Simulation summary

Compound; Symmetry; System; Theory; Remark; Maximum spin magnetic moment on a single atom [Bohr magnetons]
tetragonal MnRb3H5; I4/mcm; neutral hydrogen vacancy (V_{H}) (1-fold site), simulation box of 36 atoms; hybrid DFT (HSE06); not the ground state; 3.825